DFT results

Q: What does PBEsol on HSE06 geometries give for the Ca_Ga–Sn_Ga pair in β-Ga2O3 (C2/m) (charge +1, spin 1/2, on the Ga site with 6 O at a mean 2.00 Å and the Ga site with 6 O at a mean 2.00 Å, about C1 symmetry, nucleus: Ga with 4 O at 1.81 to 1.90 Å, 1.9 Å from the atom with the most spin)?
A: The quadrupole coupling eQVzz/h of ⁶⁹Ga is 27.8 MHz and the net spin on the atom (in its Voronoi cell) is -0.003 electrons.